GaSb(110)/AgAlTe₂(110) interface
functional: r2SCAN+rVV10
work of separation: 1.02 J/m²
shortest distance across: 2.65 Å
interface dipole: -0.06 eV

Pt/AlGaSb₂(110) contact
functional: DFT (r2SCAN)
interface energy: -2.06 J/m²

TiNi₂Ga/diamond(001) contact
functional: DFT (r2SCAN)
interface energy: 4.08 J/m²

ZrB₂/BAs(001) contact
functional: r2SCAN with HSE06 band edges
remark: this method failed a lab check: a barrier's change between two contacts on one III–V crystal; this method failed a lab check: a barrier's change between two nitrides or other such compounds on Si or Ge
electron barrier: 0.85 eV
hole barrier: 0.91 eV

AlAs₀.₁₈₇₅P₀.₈₁₂₅–Al₀.₅₆₂₅Ga₀.₄₃₇₅As₀.₁₂₅P₀.₈₇₅ heterointerface grown on GaP(001)
functional: HSE06+SOC
electron barrier from the first layer into the second: 0.257 eV
hole barrier from the first layer into the second: -0.196 eV
theoretical first layer's gap: 2.029 eV
theoretical second layer's gap: 2.091 eV

Cd₀.₇₅Mg₀.₂₅Se–Hg₀.₅Mg₀.₅Se heterointerface grown on ZnTe(001)
functional: HSE06+SOC
electron barrier from the first layer into the second: -0.336 eV
hole barrier from the first layer into the second: -0.134 eV
theoretical first layer's gap: 1.843 eV
theoretical second layer's gap: 1.374 eV

monolayer Mo₀.₅W₀.₅Te₂ stacked on monolayer WSSe
functional: r2SCAN+rVV10 with HSE06 band edges
electron barrier from the lower sheet into the upper: -0.321 eV

NiAl(110) bonded to wurtzite-type GaN(10−10)
functional: r2SCAN+rVV10 with HSE06 band edges
electron barrier: 1.33 eV

Pm-3m PdCu3(100) on Pnnm FeP2(101)
functional: r2SCAN+rVV10 with HSE06 band edges
remark: this method failed a lab check: a barrier's change between two metals on one substrate
electron barrier: 0.88 eV
hole barrier: 0.73 eV

amorphous ZrO₂/largely disordered AlBa interface, with 4.5 O/nm² at the interface
functional: DFT (r2SCAN)
remark: a learned potential made the glass
work function of the parted electrode: 2.625 eV

amorphous ZrO₂/Sn₃Y interface
functional: DFT (r2SCAN)
remark: a learned potential made the glass
work function of the parted electrode: 3.298 eV
unrelaxed work of separation: 1.449 J/m²

Hf₂Ga₃/3C-SiC(110) contact
functional: r2SCAN with HSE06 band edges
remark: this method failed its lab check
electron barrier: 0.48 eV
hole barrier: 1.74 eV

PtGe(011)/PdCoO₂(01-15) interface
functional: r2SCAN+rVV10
work of separation: 2.26 J/m²
shortest distance across: 1.88 Å
contact potential: 0.60 eV

Pnma SrRuO3(010) on P6/mmm YSi2(10-10)
functional: r2SCAN+rVV10
work of separation: 3.30 J/m²
shortest distance across: 1.66 Å
contact potential: 0.37 eV

Al₀.₃₇₅Ga₀.₆₂₅N–Al₀.₅Ga₀.₅N heterointerface grown on AlN(0001)
functional: HSE06+SOC
remark: this method failed a lab check: barrier for holes
hole barrier from the first layer into the second: 0.041 eV

amorphous Al₀.₆B₀.₄O₁.₀₉N₀.₂₇ on top of 4H-SiC
functional: dielectric-dependent PBE0
remark: a learned potential made the glass
theoretical insulator gap: 7.019 eV